crystal & space group & theory & ΔE_f [eV per atom] \\
\hline
tetragonal cesium silver telluride (CsAg5Te3) & No. 136 & SCAN & -0.3 \\